compound & space group & system & functional & remark & specific surface energy [J/m^2] \\
\hline
tetragonal Co$_{4}$P$_{2}$Zr (001) & P4$_{2}$/mnm & 8.7 Å slab & PBEsol & - & 2.71 \\
orthorhombic GaO (110) & Imm2 & 8.6 Å slab & SG4 & doubtful: it includes the strain energy of another functional's geometry & 1.90 \\
tetragonal CoSb$_{2}$Sm (100) & P4/nmm & 8.6 Å slab & PET-OMat-S (machine-learned potential) & - & 0.79 \\
tetragonal Ag$_{2}$InZr (110) & P4mm & 6.8 Å slab & PBEsol & - & 1.22 \\
cubic Nb$_{4}$Se$_{8}$Sn (001) & F$\bar{4}$3m & 15.8 Å slab & LDA & doubtful: it includes the strain energy of another functional's geometry & 0.45 \\
monoclinic Al$_{3}$Ga$_{2}$Zn$_{2}$ (100) & C2/m & 22.8 Å slab & BLYP & doubtful: it includes the strain energy of another functional's geometry & 0.23 \\
MgLa2SiO6 & I4/m & (100) surface, 8.0 Å film & PBEsol & - & 1.19 \\
Ta6V7 & R-3m & (10-11) surface, 8.5 Å film & r2SCAN+SOC & doubtful: it includes the strain energy of another functional's geometry & 2.91 \\
orthorhombic CdPb$_{2}$Se$_{2}$Te (010) & Immm & 9.1 Å slab & r2SCAN & - & 0.28 \\
IrBiO4 & P21/c & (001) surface, 3.7 Å film & HSE06 & doubtful: it includes the strain energy of another functional's geometry & 0.43 \\
trigonal Mg$_{3}$Pt$_{2}$Rh (10$\bar{1}$0) & P$\bar{3}$m1 & 11.4 Å slab & optB88-vdW & doubtful: it includes the strain energy of another functional's geometry & 1.81 \\
orthorhombic BiScZr$_{2}$ (010) & Cmcm & 10.4 Å slab & PET-OMat-S (machine-learned potential) & - & 0.48 \\